Computed values

LuCuO3 (space group Pnma, no. 62), at 300 K by r²SCAN -> median speed (heat carriers along the worst direction) 1.9 km/s, median lifetime (heat carriers along the worst direction) 15 ps
SrAl2Se4 (space group Cccm, no. 66), at 600 K by r2SCAN+rVV10 -> median speed (heat carriers along the best direction) 1.6 km/s, median lifetime (heat carriers along the best direction) 4.0 ps
Bi2SnTe4 (space group R-3m), at 300 K by r2SCAN+rVV10 -> median speed (heat carriers along the worst direction) 0.69 km/s, median lifetime (heat carriers along the worst direction) 25 ps
ordered WSe0.5S1.5 (space group Pm, no. 6), at 600 K by r2SCAN+rVV10 -> median speed (heat carriers along the best direction) 2.6 km/s, median lifetime (heat carriers along the best direction) 25 ps
PrCd3P3 (space group P63/mmc), at 300 K by r²SCAN -> median speed (heat carriers along the best direction) 1.7 km/s, median lifetime (heat carriers along the best direction) 7.0 ps
high-pressure clinoenstatite (MgSiO3) (space group C2/c, no. 15), at 600 K by r²SCAN -> median speed (heat carriers along the worst direction) 4.2 km/s, median lifetime (heat carriers along the worst direction) 3.7 ps
PdSO4 (space group C2/c, no. 15), at 300 K by r²SCAN -> median speed (heat carriers along the worst direction) 1.7 km/s, median lifetime (heat carriers along the worst direction) 13 ps
Na2PtTeO6 (space group P-31c, no. 163), at 600 K by r²SCAN -> median speed (heat carriers along the worst direction) 1.8 km/s, median lifetime (heat carriers along the worst direction) 6.1 ps
PtSeS (space group C2/m, no. 12), at 300 K by r2SCAN+rVV10 -> median speed (heat carriers along the worst direction) 0.92 km/s, median lifetime (heat carriers along the worst direction) 93 ps
MgGe(PO4)2 (space group C2/m, no. 12), at 600 K by r²SCAN -> median speed (heat carriers along the worst direction) 2.1 km/s, median lifetime (heat carriers along the worst direction) 1.8 ps
HfMoO4 (space group C2/m, no. 12), at 300 K by r2SCAN+U -> median speed (heat carriers along the worst direction) 2.7 km/s, median lifetime (heat carriers along the worst direction) 19 ps
γ-MnO2 (space group C2/m, no. 12), at 300 K by r2SCAN+U -> median speed (heat carriers along the worst direction) 3.1 km/s, median lifetime (heat carriers along the worst direction) 30 ps
D022 TiAl3 (space group I4/mmm, no. 139), at 600 K by r²SCAN -> median speed (heat carriers along the best direction) 2.8 km/s, median lifetime (heat carriers along the best direction) 4.0 ps
MoSeS (space group P-3m1, no. 164), at 600 K by r2SCAN+rVV10 -> median speed (heat carriers along the worst direction) 1.6 km/s, median lifetime (heat carriers along the worst direction) 54 ps
monoclinic LaTaO4, at 300 K by r²SCAN -> median speed (heat carriers along the best direction) 2.1 km/s, median lifetime (heat carriers along the best direction) 3.7 ps
InGeTe3 (space group P-31m, no. 162), at 600 K by r2SCAN+rVV10 -> median speed (heat carriers along the best direction) 1.5 km/s, median lifetime (heat carriers along the best direction) 7.3 ps